According to r²SCAN, AsCa<sub>2</sub>MgN (P4/mmm, no. 123) has a real part of the dielectric constant at a wavelength of 633 nm of 9.5 and an imaginary permittivity ε″ at 633 nm of 2.3.